GAM predicts that CuCaSb(11-20) (space group P63/mmc, hexagonal) (6.6 Å slab) has an electron affinity of 3.83 eV.
optB88-vdW gives a slab model of the (110) surface of ScNaCs2H6 (≈9 Å thick, H → F substitution at the outermost H sites) an electron affinity of 2.54 eV.
DFT-PBEsol predicts that the (110) surface of CaZn2Sb2 (space group Amm2) (12.2 Å film) (remark: doubtful: the cells may differ in a second way, such as a distortion that only some of them made, so their differences needn't come from the stated change) has an electron affinity of 3.72 eV.
r²SCAN+D3(BJ) gives an atomically thin sheet of Sn3Zr2S7Se3 (space group Cm, monoclinic) (2 ML) an electron affinity of 5.39 eV.